CoFe₂ (P3̄m1) (biaxially strained by -1.5% in the (0001) plane) was studied in EAM (force field), where its energy relative to the unstrained cell equals 6.528 meV/atom and its mean in-plane stress, positive in tension equals -6.213 GPa.

TaAsO₅ (P4/nmm) (uniaxial ε_[110] = -3.6%, ε⊥ = 0) was studied in PBEsol, where its energy relative to the unstrained cell equals 11.99 meV/atom and its uniaxial stress, positive in tension equals -8.446 GPa.

Within rigid-ion Morse (force field), Zn₂SrO₃ (Immm) (biaxially strained by -3% in the (001) plane) is found to have an energy relative to the unstrained cell of 15.07 meV/atom and a mean in-plane stress, positive in tension of -7.021 GPa.

Within r2SCAN+D4, rhombohedral dibismuth tritelluride (uniaxial strain ε = -3.6% along [11̄00]) is found to have an energy relative to the unstrained cell of 7.438 meV/atom and a uniaxial stress, positive in tension of -1.815 GPa.

HgAg₂Br₂I₂ (P1) (biaxially strained by +1.5% in the (010) plane) was studied in r2SCAN, where its energy relative to the unstrained cell equals 0.646 meV/atom and its mean in-plane stress, positive in tension equals 0.197 GPa.

Within r2SCAN, WIn₆O₁₂ (R3̄) (biaxially strained by +3% in the (0001) plane) is found to have an energy relative to the unstrained cell of 17.17 meV/atom and a mean in-plane stress, positive in tension of 7.039 GPa.

Within MEAM (force field), Cu3Au-type Ni₃Mn (uniaxial strain ε = +1% along [001]) is found to have an energy relative to the unstrained cell of 0.460 meV/atom and a uniaxial stress, positive in tension of 1.317 GPa.

ordered In₀.₅Al₀.₅N (P3m1) (biaxially strained by -0.5% in the (112̄0) plane) was studied in OFR2, where its energy relative to the unstrained cell equals 0.695 meV/atom and its mean in-plane stress, positive in tension equals -1.597 GPa.

CdBe₄Te₅ (I4̄m2) (uniaxial strain ε = +1.6% along [001]) was studied in PBEsol, where its energy relative to the unstrained cell equals 1.267 meV/atom and its uniaxial stress, positive in tension equals 1.065 GPa.

orthorhombic tridymite (silicon(IV) oxide) (C222₁) (uniaxial strain ε = -0.8% along [100]) was studied in SCAN+rVV10, where its energy relative to the unstrained cell equals 0.367 meV/atom and its uniaxial stress, positive in tension equals -0.594 GPa.

MgPb5SSe5 (P2/m) (+1.5% biaxial strain in the (001) plane) was studied in r2SCAN, where its energy relative to the unstrained cell equals 2.830 meV/atom and its mean in-plane stress, positive in tension equals 1.084 GPa.

Within r2SCAN+rVV10, SnBi4S7 (P-3m1) (-2.4% uniaxial strain along [11-20]) is found to have an energy relative to the unstrained cell of 3.525 meV/atom and a uniaxial stress, positive in tension of -1.809 GPa.

δ-gallium monoselenide (P6₃mc) (uniaxial strain ε = -2% along [112̄0]) was studied in CHGNet 0.3.0+D3(BJ) (machine-learned potential), where its energy relative to the unstrained cell equals 0.963 meV/atom and its uniaxial stress, positive in tension equals -0.809 GPa.

Within PET-MAD-S 1.6 (machine-learned potential), HfCo₂Si₂ (I4/mmm) (biaxially strained by +1.5% in the (100) plane) is found to have an energy relative to the unstrained cell of 5.857 meV/atom and a mean in-plane stress, positive in tension of 4.659 GPa.

zincblende gallium mononitride (F4̄3m) (uniaxial strain ε = -3% along [111]) was studied in PET-OMat-S (machine-learned potential), where its energy relative to the unstrained cell equals 11.81 meV/atom and its uniaxial stress, positive in tension equals -10.59 GPa.

η-Sn₄Au (Ccce) (uniaxial strain ε = +1.6% along [100]) was studied in HSE06 (remark: doubtful), where its energy relative to the unstrained cell equals 1.003 meV/atom.

Within PBEsol, ZnAlAsS (R3m) (-3.6% biaxial strain in the (0001) plane, other dimensions held) is found to have an energy relative to the unstrained cell of 34.20 meV/atom and a mean in-plane stress, positive in tension of -7.457 GPa.

Within PBEsol, Al₇As₂Sb₅ (R3m) (uniaxial strain ε = -2% along [112̄0]) is found to have an energy relative to the unstrained cell of 2.911 meV/atom and a uniaxial stress, positive in tension of -1.722 GPa.

AgCuFr₂O₄ (Amm2) (uniaxial strain ε = +2% along [100]) was studied in r2SCAN, where its energy relative to the unstrained cell equals 3.812 meV/atom and its uniaxial stress, positive in tension equals 2.501 GPa.

W₂HgZn₃O₈ (P1) (uniaxial strain ε = +1.2% along [001]) was studied in r2SCAN, where its energy relative to the unstrained cell equals 0.326 meV/atom and its uniaxial stress, positive in tension equals 0.624 GPa.

Ag2CdGeS4 (I-4) (+2.25% biaxial strain in the (001) plane) was studied in PBEsol+D3(BJ), where its energy relative to the unstrained cell equals 3.072 meV/atom and its mean in-plane stress, positive in tension equals 1.009 GPa.

brookite titanium(IV) oxide (uniaxial strain ε = -0.8% along [001]) was studied in r2SCAN, where its energy relative to the unstrained cell equals 0.440 meV/atom and its uniaxial stress, positive in tension equals -1.773 GPa.

AuKC₂ (P4₂/mmc) ((001)-plane biaxial strain: +2.4%, cell clamped out of plane) was studied in r2SCAN+rVV10, where its energy relative to the unstrained cell equals 19.25 meV/atom and its mean in-plane stress, positive in tension equals 5.091 GPa.

AlGa₄As₃Sb₂ (R3m) ((101̄0)-plane biaxial strain: +2.4%, cell clamped out of plane) was studied in PET-OMAD-S+D3(BJ) (machine-learned potential), where its energy relative to the unstrained cell equals 12.30 meV/atom and its mean in-plane stress, positive in tension equals 3.212 GPa.